Calculated properties

formula, space group, system, method, remark, result, measured
Co5Ir3P4, P-42m, (001) surface, RPBE, -, adsorption energy of N by RPBE -0.98 eV; adsorption energy of O by RPBE 0.12 eV; adsorption energy of N less that of O by RPBE -1.10 eV, -
(021)-oriented HfTa surface, "Cmme, no. 67", -, r²SCAN+rVV10, -, surface energy 2.17 J/m², -
(10-10)-oriented Pt2HfAl surface, "P6_3/mmc, no. 194", -, r²SCAN+rVV10, -, surface energy 2.43 J/m², -
Bi2CdS4, C2/m, -, r²SCAN+rVV10, -, volume 26.5 Å³ per atom, -
(011)-oriented potassium calcium iodide surface, "Cmcm, no. 63", -, r²SCAN+rVV10, -, surface energy 0.27 J/m², -
K3Na3La4O9, "R3m, no. 160", -, DFT-r2SCAN, -, density 4.43 g/cm³; energy above competing phases 43 meV/atom; cohesive energy 5.07 eV/atom, -
Ir3Bi8, "R-3, no. 148", -, "a learned potential, which relaxed it where DFT didn't", -, "volume, as a learned potential alone relaxes it 26.28 Å³ per atom; formation energy, as a learned potential alone relaxes it 0.136 eV per atom; energy above rivals, as a learned potential alone relaxes it 137 meV per atom", -
Pt2SnSb, "Pmmn, no. 59", -, DFT-r2SCAN, -, volume 20.6 Å³ per atom, -
(10-1)-oriented Zr11Te8 surface, "P2/m, no. 10", -, r²SCAN+rVV10, -, work function 3.78 eV, -
ZnBeS2, P-4m2, -, DD-RSH-CAM with spin-orbit coupling, -, calculated excess of the least direct gap over the band gap by DD-RSH-CAM 0.05 eV, -
antiperovskite Ti3InN, -, -, DFT-PBE, -, formation energy -0.86 eV per atom, -
Ti3Cu2Ge3, "P6_3/mcm, no. 193", helium interstitial, DFT-r2SCAN, -, binding energy of one added He atom -1.68 eV; volume that one added He atom takes up 10.0 Å³; change of the cell's net moment with one He atom added 0.00 μB, -
Rb3B2C6, "R-3m, no. 166", -, r²SCAN+rVV10, -, density 1.77 g/cm³; cohesive energy 5.64 eV/atom; states at Fermi level 0.353 per eV per atom, -
"MoS2 doped to 10^20.7 cm⁻³ with tantalum, grown at 800 °C in 10^−4 bar of hydrogen with the anion chemical potential a fraction 1 of the way from the anion-poor to the anion-rich limit, and subsequently annealed at 675 °C", -, -, VASP (PBEsol with hybrid band edges), "hydrogen from H2 or its compound with the anion, whichever gives it the lower chemical potential; an upper limit", log10 of the compensating charge per cm³ 12, -
Au3VTe4, P-43m, -, r²SCAN+rVV10, -, formation energy -0.14 eV per atom, -
ε-Ag3Sn, "Pmmn, no. 59", -, DFT-r2SCAN, -, density 9.74 g/cm³; energy above competing phases 17 meV/atom; cohesive energy 2.94 eV/atom; states at Fermi level 0.27 per eV per atom, density = 9.83 g/cm³ (aged filings)